Calculated properties

BEEF-vdW on rescaled rev-vdW-DF2 geometries run on Rh(100) slab with a single Nb-for-Rh substitution at 3.7 Å depth (remark: the same calculation in rev-vdW-DF2 missed its lab check on pure metals) finished: substitution energy (Nb taken from solid Nb, Rh returned to solid Rh) = -1.66 eV
RPBE on rescaled rev-vdW-DF2 geometries run on Ru(10-10) slab with a single Co-for-Ru substitution at 3.0 Å depth (remark: the same calculation in rev-vdW-DF2 missed its lab check on pure metals; its moment differs between functionals, so its structure may too; a lower magnetic state may have been missed) finished: substitution energy (Co taken from ferromagnetic solid Co, Ru returned to solid Ru) = 0.41 eV
BEEF-vdW on rescaled rev-vdW-DF2 geometries run on substitutional Mo on the Si site 4.6 Å below the Si/Ti-terminated C54-TiSi2(131) surface, lattice constants ordered a < b < c (remark: the same calculation in rev-vdW-DF2 missed its lab check on pure metals) finished: substitution energy (Mo taken from solid Mo, Si returned to solid Si) = 1.69 eV
RPBE on rescaled rev-vdW-DF2 geometries run on single Sb-for-Si substitution 3.3 Å under the mixed Ni–Si termination of NiSi(010), indexed with b < a < c (remark: the same calculation in rev-vdW-DF2 missed its lab check on pure metals) finished: substitution energy (Sb taken from gaseous SbH3 minus 3/2 H2, Si returned to solid Si) = 0.46 eV, segregation energy (from the like site 5.0 Å deep, negative if this site is favored) = -0.09 eV
RPBE on rescaled rev-vdW-DF2 geometries run on single Cu-for-Ti substitution 0.8 Å under the mixed Si–Ti termination of TiSi(210), axes b < c < a (remark: the same calculation in rev-vdW-DF2 missed its lab check on pure metals) finished: substitution energy (Cu taken from solid Cu, Ti returned to solid Ti) = 1.95 eV, segregation energy (from the like site 5.1 Å deep, negative if this site is favored) = -0.80 eV
rev-vdW-DF2 run on single Hf-for-Mo substitution in the uppermost atomic plane of Mo(100) (remark: this method missed its lab check on pure metals) finished: substitution energy (Hf taken from solid Hf, Mo returned to solid Mo) = -1.18 eV, segregation energy (from the like site 4.6 Å deep, negative if this site is favored) = -1.10 eV
BEEF-vdW on rescaled rev-vdW-DF2 geometries run on substitutional Pt on the Ta site 0.6 Å below the N-terminated ε-TaN(10-11) surface (remark: the same calculation in rev-vdW-DF2 missed its lab check on pure metals) finished: substitution energy (Pt taken from solid Pt, Ta returned to solid Ta) = 1.57 eV